First-principles data

| formula | symmetry | system | theory | result |
|---|---|---|---|---|
| tetragonal Cu3Se2 | P-42_1m, no. 113 | (100) surface, 6.2 Å slab | GGA-PBEsol | average distance from each atom to its closest neighbor 2.322 Å; film thickness (nucleus to nucleus) 5.953 Å; minimum nearest-neighbour distance 2.301 Å |
| Ti2CN | P4/mmm | - | GGA-PBEsol | DOS near E_F (about ±0.2 eV) 0.308 states/eV per atom; mean Fermi speed 6.089 10⁵ m/s |
| δ-WN | - | (11-20) surface, 10.0 Å slab | GGA-PBEsol | DOS near E_F (about ±0.2 eV) 0.446 states/eV per atom |
| cubic Na4MoWO8 | F-43m, no. 216 | - | GGA-PBEsol | direction-averaged optical dielectric constant 2.902; long-wavelength index of refraction (isotropic average) 1.704; refractive index difference n_e − n_o 0.000 |